Calculated properties

Within a dielectric-dependent hybrid + SOC, the β-Ga1.5In0.5O3/β-In0.25Al0.75GaO3 heterojunction, (010) orientation, at the in-plane lattice constant of β-In0.25Ga1.75O3 is found to have a conduction band discontinuity ΔE_c (positive if higher in the second layer) of 0.959 eV, a calculated E_g(first layer) of 4.45 eV and a calculated E_g(second layer) of 5.39 eV.
Within HSE06 + SOC, In0.4375Ga0.5625P/Ge on GaAs(110) (remark: this method failed a lab check: barrier for electrons) is found to have a conduction band discontinuity ΔE_c (positive if higher in the second layer) of -0.228 eV.
the KNbO3/Ca0.5Ba0.5TiO3 heterojunction, (001) orientation, at the in-plane lattice constant of KNbO3 was studied in a dielectric-dependent hybrid + SOC (remark: this method failed a lab check: barrier for electrons), where its conduction band discontinuity ΔE_c (positive if higher in the second layer) equals 0.515 eV.
In0.8125Ga0.1875As0.6875P0.3125/In0.5625Al0.3125Ga0.125P on InP(001) was studied in HSE06 + SOC, where its conduction band discontinuity ΔE_c (positive if higher in the second layer) equals 0.701 eV, its valence band discontinuity ΔE_v (positive if higher in the first layer) equals 0.365 eV, its calculated E_g(first layer) equals 0.728 eV and its calculated E_g(second layer) equals 1.79 eV.
the GaP0.0625As0.9375/In0.125Ga0.875As0.8125P0.1875 heterojunction, (001) orientation, at the in-plane lattice constant of GaAs was studied in HSE06 + SOC, where its conduction band discontinuity ΔE_c (positive if higher in the second layer) equals -0.0734 eV, its valence band discontinuity ΔE_v (positive if higher in the first layer) equals 0.0211 eV, its calculated E_g(first layer) equals 1.35 eV and its calculated E_g(second layer) equals 1.30 eV.
the Ga0.3125In0.6875As/In0.4375Al0.5625As0.625P0.375 heterojunction, (001) orientation, at the in-plane lattice constant of In0.75Al0.25As was studied in HSE06 + SOC, where its conduction band discontinuity ΔE_c (positive if higher in the second layer) equals 0.854 eV, its valence band discontinuity ΔE_v (positive if higher in the first layer) equals 0.293 eV, its calculated E_g(first layer) equals 0.405 eV and its calculated E_g(second layer) equals 1.55 eV.
Within HSE06 + SOC, the In0.4375Al0.5Ga0.0625As/GaSb0.9375As0.0625 heterojunction, (001) orientation, at the in-plane lattice constant of InP is found to have a conduction band discontinuity ΔE_c (positive if higher in the second layer) of 0.378 eV, a valence band discontinuity ΔE_v (positive if higher in the first layer) of -1.09 eV, a calculated E_g(first layer) of 1.40 eV and a calculated E_g(second layer) of 0.688 eV.
When the interface of Ge with Si is measured, the conduction band offset is 0.16 eV (in size, average, amorphous or crystalline overlayers on (111), photoemission). When the interface of Si with Ge is measured, the valence band offset is 0.74 eV (in size, Ge grown on Si, not strain-free). the Ge/Si heterojunction, (110) orientation, at the in-plane lattice constant of Si0.5Ge0.5 was studied in HSE06 + SOC, where its conduction band discontinuity ΔE_c (positive if higher in the second layer) equals -0.392 eV, its valence band discontinuity ΔE_v (positive if higher in the first layer) equals 0.819 eV, its calculated E_g(first layer) equals 0.548 eV and its calculated E_g(second layer) equals 0.975 eV.
the In0.25Ga0.75As0.125Sb0.875/AlSb0.875As0.125 heterojunction, (001) orientation, at the in-plane lattice constant of GaSb was studied in HSE06 + SOC, where its conduction band discontinuity ΔE_c (positive if higher in the second layer) equals 0.652 eV, its valence band discontinuity ΔE_v (positive if higher in the first layer) equals 0.494 eV, its calculated E_g(first layer) equals 0.361 eV and its calculated E_g(second layer) equals 1.51 eV.
GaSb/In0.0625Al0.9375As on In0.54Al0.46As(001) was studied in HSE06 + SOC, where its conduction band discontinuity ΔE_c (positive if higher in the second layer) equals -0.245 eV, its valence band discontinuity ΔE_v (positive if higher in the first layer) equals 1.24 eV, its calculated E_g(first layer) equals 0.653 eV and its calculated E_g(second layer) equals 1.65 eV.
the Ge0.84375Si0.15625/Ge0.21875Si0.78125 heterojunction, (001) orientation, at the in-plane lattice constant of Si0.75Ge0.25 was studied in HSE06 + SOC, where its conduction band discontinuity ΔE_c (positive if higher in the second layer) equals -0.292 eV, its valence band discontinuity ΔE_v (positive if higher in the first layer) equals 0.642 eV, its calculated E_g(first layer) equals 0.673 eV and its calculated E_g(second layer) equals 1.02 eV.
the Si/Sn0.09375Ge0.90625 heterojunction, (001) orientation, at the in-plane lattice constant of Si0.6875Ge0.3125 was studied in HSE06 + SOC, where its conduction band discontinuity ΔE_c (positive if higher in the second layer) equals 0.515 eV, its valence band discontinuity ΔE_v (positive if higher in the first layer) equals -1.11 eV, its calculated E_g(first layer) equals 0.918 eV and its calculated E_g(second layer) equals 0.328 eV.
Within HSE06 + SOC, the Sn0.125Ge0.875/Si0.875Ge0.0625Sn0.0625 heterojunction, (001) orientation, at the in-plane lattice constant of Ge0.9Sn0.1 is found to have a conduction band discontinuity ΔE_c (positive if higher in the second layer) of -0.428 eV, a valence band discontinuity ΔE_v (positive if higher in the first layer) of 0.481 eV, a calculated E_g(first layer) of 0.280 eV and a calculated E_g(second layer) of 0.333 eV.
the Ge0.28125Si0.71875/Ge0.84375Si0.15625 heterojunction, (001) orientation, at the in-plane lattice constant of Si0.625Ge0.375 was studied in HSE06 + SOC, where its conduction band discontinuity ΔE_c (positive if higher in the second layer) equals 0.323 eV, its valence band discontinuity ΔE_v (positive if higher in the first layer) equals -0.548 eV, its calculated E_g(first layer) equals 0.959 eV and its calculated E_g(second layer) equals 0.735 eV.
In0.375Ga0.625As0.8125Sb0.1875/In0.125Al0.6875Ga0.1875As0.4375Sb0.5625 on InP(001) was studied in HSE06 + SOC, where its conduction band discontinuity ΔE_c (positive if higher in the second layer) equals 0.918 eV, its valence band discontinuity ΔE_v (positive if higher in the first layer) equals 0.0103 eV, its calculated E_g(first layer) equals 0.505 eV and its calculated E_g(second layer) equals 1.43 eV.
Within a dielectric-dependent hybrid + SOC, the CaSnO3/PbTiO3 heterojunction, (001) orientation, at the in-plane lattice constant of K0.5Ag0.5NbO3 (remark: this method failed a lab check: barrier for electrons) is found to have a conduction band discontinuity ΔE_c (positive if higher in the second layer) of -0.666 eV.
the NaTaO3/CaTiO3 heterojunction, (001) orientation, at the in-plane lattice constant of CaTiO3 was studied in a dielectric-dependent hybrid + SOC (remark: this method failed a lab check: barrier for electrons), where its conduction band discontinuity ΔE_c (positive if higher in the second layer) equals -0.121 eV.
In0.5Ga0.5As/In0.5Al0.5As0.75P0.25 on InP(001) was studied in HSE06 + SOC, where its conduction band discontinuity ΔE_c (positive if higher in the second layer) equals 0.599 eV, its valence band discontinuity ΔE_v (positive if higher in the first layer) equals 0.338 eV, its calculated E_g(first layer) equals 0.652 eV and its calculated E_g(second layer) equals 1.59 eV.
the In0.5Ga0.5As0.9375P0.0625/Ga0.5625Al0.4375As heterojunction, (001) orientation, at the in-plane lattice constant of GaAs was studied in HSE06 + SOC, where its conduction band discontinuity ΔE_c (positive if higher in the second layer) equals 0.695 eV, its valence band discontinuity ΔE_v (positive if higher in the first layer) equals 0.387 eV, its calculated E_g(first layer) equals 0.833 eV and its calculated E_g(second layer) equals 1.92 eV.
Zn0.4375Cd0.5625Se/MgSe on InP(001) was studied in HSE06 + SOC, where its conduction band discontinuity ΔE_c (positive if higher in the second layer) equals 1.00 eV, its valence band discontinuity ΔE_v (positive if higher in the first layer) equals 0.837 eV, its calculated E_g(first layer) equals 1.68 eV and its calculated E_g(second layer) equals 3.52 eV.
the Ga0.25In0.75As/AlSb heterojunction, (001) orientation, at the in-plane lattice constant of GaSb was studied in HSE06 + SOC, where its conduction band discontinuity ΔE_c (positive if higher in the second layer) equals 1.39 eV, its valence band discontinuity ΔE_v (positive if higher in the first layer) equals -0.145 eV, its calculated E_g(first layer) equals 0.216 eV and its calculated E_g(second layer) equals 1.46 eV.
Within a dielectric-dependent hybrid + SOC, the KNbO3/PbTiO3 heterojunction, (001) orientation, at the in-plane lattice constant of KNbO3 (remark: this method failed a lab check: barrier for electrons) is found to have a conduction band discontinuity ΔE_c (positive if higher in the second layer) of 0.469 eV.
Within HSE06 + SOC, the Ga0.5In0.5As/In0.0625Al0.5Ga0.4375As heterojunction, (001) orientation, at the in-plane lattice constant of AlAs is found to have a conduction band discontinuity ΔE_c (positive if higher in the second layer) of 0.705 eV, a valence band discontinuity ΔE_v (positive if higher in the first layer) of 0.429 eV, a calculated E_g(first layer) of 0.767 eV and a calculated E_g(second layer) of 1.90 eV.
the Cd0.6875Zn0.3125Se/Zn0.25Mg0.75Se0.75Te0.25 heterojunction, (001) orientation, at the in-plane lattice constant of Zn0.375Cd0.625Se was studied in HSE06 + SOC, where its conduction band discontinuity ΔE_c (positive if higher in the second layer) equals 0.918 eV, its valence band discontinuity ΔE_v (positive if higher in the first layer) equals 0.118 eV, its calculated E_g(first layer) equals 1.57 eV and its calculated E_g(second layer) equals 2.61 eV.